Simulation summary

- interstitial carbon close to the interface of SiO₂ with the (112̄0) face of 4H-SiC, 4.7 Å into the amorphous SiO2 from interface 1, bonded to 2 O + 1 Si at charge +2, bonded to 1 O + 2 Si at charge -2, Fermi level at the VBM of 4H-SiC, against graphite: hybrid DFT (HSE06) (remark: one site in one model; not converged with the cell's size; not checked against measurements) formation energy (charge -1) 7.21 eV, formation energy (charge -2) 10.80 eV
- the reaction N2H4* → NH2NH* + H* on Ru(0001) precovered with 9.8 NH per nm², 1.02 nm² cell: r2SCAN+rVV10//rev-vdW-DF2 (remark: the same calculation in rev-vdW-DF2 missed its lab check on clean surfaces' barriers; the layer rearranges into a higher form than its reference, and a lower one may exist) activation barrier from the adsorbed reactant 1.23 eV, reverse activation barrier from the separately adsorbed products 0.87 eV, energy of the transition state relative to the gas-phase reactant 0.25 eV, energy of the transition state less that on the clean surface, both relative to the gas 1.24 eV
- gas-phase reaction SiMe3(nPr) → SiHMe3 + propene: PBE0-D3(BJ) (remark: not checked against measurements) reaction enthalpy at 298 K 128.2 kJ/mol, reaction entropy at 298 K and 1 bar 163 J/(mol K)
- the aqueous conversion of C2H7O7P2⁻ (singlet, closed by a hydrogen bond from an acidic OH to another of its oxygens, protonated at alcohol O and phosphoryl O ×3) to C2H7O7P2⁻ (singlet, protonated at alcohol O and phosphoryl O ×3), ligand, in any protonation state: 1-hydroxyethane-1,1-diphosphonate: LC-ωPBE-D3(BJ)/SMD//B3LYP-D4 with no outer waters (remark: not checked against measurements) standard Gibbs energy change at 25 °C 23.0 kJ/mol